Computed values

## orthorhombic Ag2Br4Hg (space group Fmm2)
M06 results
calculated Eg: 3.05 eV

## BaSrMgIn (space group F-43m), (110) surface, 8.8 Å film
DFT-HSE06 results
calculated Eg: 0.00 eV

## monoclinic Al2GaP3 (space group Cc)
evGW@r²SCAN results
calculated Eg: 2.51 eV

## BaRuV2O8 (space group P-3m1), (10-10) surface, 14.3 Å film
DFT-HSE06 results
calculated Eg: 0.00 eV

## hexagonal BaGePd2 (space group P6_3/mmc)
BLYP results
calculated Eg: 0.00 eV

## monoclinic ordered Cu3VS2Te1.5Se0.5 (space group Cm)
SCAN0 results
calculated Eg: 2.12 eV

## trigonal AsS2Y3(10-10) surface (space group P-3m1), film thickness 10.2 Å
vdW-DF2 results
calculated Eg: 0.00 eV

## tetragonal AuPtTi(100) surface (space group P4/nmm), film thickness 10.1 Å
DFT-PBEsol results
calculated Eg: 0.00 eV

## trigonal ClCrS (space group P3m1), 2D slab, 3-layer stack
GW (G0W0 from r²SCAN) results
calculated Eg: 2.02 eV

## tetragonal AgAuBaGe2(100) surface (space group I-4m2), film thickness 6.9 Å
DFT-r2SCAN results
calculated Eg: 0.00 eV

## monoclinic Fe2Ir(001) surface (space group C2/m), film thickness 5.8 Å
PBEsol+DMFT results
calculated Eg: 0.00 eV

## orthorhombic B4Zr3(100) surface (space group Immm), film thickness 8.0 Å
DFT-HSE06 results
calculated Eg: 0.00 eV

## triclinic HHgI (space group P1)
HSE06+D3 results
calculated Eg: 2.38 eV

## Pd8InGa2 (space group Immm), (001) surface, 6.1 Å film
HSEsol results
calculated Eg: 0.00 eV

## cubic MoZn3 (space group Pm-3m)
DFT-HSE06 results
calculated Eg: 0.00 eV

## monoclinic CLaO(010) surface (space group C2/m), film thickness 7.9 Å
DFT-PBEsol results
calculated Eg: 2.71 eV

## tetragonal Cu3FeZr4(110) surface (space group P4/mmm), film thickness 11.3 Å
HSE03 results
calculated Eg: 0.00 eV

## tetragonal ordered W0.1Mo0.9(110) surface (space group P4/mmm), film thickness 6.6 Å
DFT-r2SCAN results
calculated Eg: 0.00 eV

## monoclinic ordered Cd0.2Zn0.8Se0.4Te0.6 (space group Cm)
vdW-DF2 results
calculated Eg: 0.54 eV

## monoclinic NiO4V (space group C2/m)
PBEsol+DMFT results
calculated Eg: 0.00 eV

## Ba2Ag (space group P-3m1), (10-10) surface, 4.1 Å film
DFT-HSE06 results
calculated Eg: 0.00 eV

## monoclinic Pd2Pt4V(001) surface (space group C2/m), film thickness 12.2 Å
DFT-PBEsol results
calculated Eg: 0.00 eV

## tetragonal BaCu2Sb2(100) surface (space group P4/nmm), film thickness 6.9 Å
DFT-HSE06 results
calculated Eg: 0.00 eV

## MgBeSn2P4 (space group I-4)
DFT-HSE06 results
calculated Eg: 1.97 eV